Simulation summary

When the (001) facet of monoclinic GeSi₄ [C2/m, monoclinic] (hydrogen-terminated film, 8.3 Å thick) is calculated with DFT-PBEsol, the ionisation energy is 4.95 eV.
We ran DFT (LDA) on a two-dimensional crystal of tin platinum selenide (SnPtSe₄) and found that its ionisation energy is 5.67 eV.
When the (112̄0) facet of trigonal CSi₃ [P3m1, trigonal] (6.7 Å slab) is calculated with DFT-PBE, the ionisation energy is 4.59 eV.
We ran DFT-PBE on the (112̄0) facet of trigonal Mg₂SSe [P3m1, trigonal] (6.2 Å slab) and found that its ionisation energy is 6.00 eV.